Calculated properties

DFT (r2SCAN) predicts that Ga2GeSiO7 (space group Cm, No. 8) has an average bond length from Ga to its 6 closest atoms of 2.089 Å. DFT (PBEsol) predicts that Y3In2Ga2AlN8 (space group C222, No. 21) has an average bond length from Ga to its 6 closest atoms of 2.296 Å. DFT (PBEsol) gives In3GaN4 (space group C2/m, No. 12) an average bond length from Ga to its 6 closest atoms of 2.198 Å. DFT (PBEsol) predicts that InGaAl2O6 (space group Cm) has an average bond length from Ga to its 6 closest atoms of 2.032 Å and an average bond length from In to its 6 closest atoms of 2.149 Å. DFT (PBE) predicts that Sc3In2GaN6 (space group C2/m, No. 12) has an average bond length from Ga to its 6 closest atoms of 2.214 Å and an average bond length from In to its 6 closest atoms of 2.305 Å. DFT (r2SCAN) gives Sc4In2AlGaN8 (space group Fmm2, No. 42) an average bond length from Ga to its 6 closest atoms of 2.243 Å. DFT (PBE) predicts that Sc8AlGaN10 (space group P-1) has an average bond length from Ga to its 6 closest atoms of 2.220 Å. DFT (PBEsol) gives Sc2Nb2AlGa3Sb4 (space group Cm, No. 8) an average bond length from Ga to its 6 closest atoms of 2.815 Å and an average bond length from Al to its 6 closest atoms of 2.801 Å.